Computed values

- an O vacancy near the interface of SiO2 on Si(110), 3.4 Å into the amorphous SiO2 from interface 2, at a site bonded to 2 Si: TASK (remark: one site in one model; one charge is only metastable; the carrier is trapped on other atoms nearby; its rebonding leaves an atom further out short of a bond; the same calculation in HSE06 missed its lab check) +1/0 CTL with respect to the VBM of Si -1.46 eV
- Ge on Si's site near the interface of HfO2/SiO2 on Si(001), 0.7 Å into the amorphous SiO2 from interface 2, the first interface of SiO2 with HfO2, at a site bonded to 4 O: TASK (remark: one site in one model; a metastable level in HSE06; includes a wider rearrangement of the stack; not converged with the cell's size; the same calculation in HSE06 missed its lab check) 0/-1 CTL with respect to the VBM of Si 0.48 eV
- Si vacancy near the Si4O5N2/Si(001) interface, 3.4 Å deep in Si, measured from interface 1: r2SCAN (remark: one site in one model; a nearby site is lower; a lower state of another sort isn't counted; a broken-symmetry spin state; the same calculation in HSE06 missed its lab check) 0/-1 CTL with respect to the VBM of Si 0.53 eV
- N occupying a lattice site of Si with additional H near the interface between a film of Si3N4 and its Si(001) substrate, 2.1 Å deep in Si, measured from interface 1: HISS (remark: one site in one model; one charge is only metastable; includes a wider rearrangement of the stack; its depth differs with its charge; the same calculation in HSE06 missed its lab check) 0/-1 CTL with respect to the VBM of Si 1.85 eV, -1/-2 CTL with respect to the VBM of Si 2.10 eV
- B occupying a lattice site of Si with additional H near the interface between a film of HfO2 and its Si(001) substrate, 3.1 Å deep in Si, interface 1, top HfO2/Si(001) interface: HISS (remark: one site in one model; one charge is only metastable; the passivant doesn't stay bonded at the defect; its depth differs with its charge; the same calculation in HSE06 missed its lab check) 0/-1 CTL with respect to the VBM of Si 1.89 eV, 0/-2 CTL with respect to the VBM of Si 1.90 eV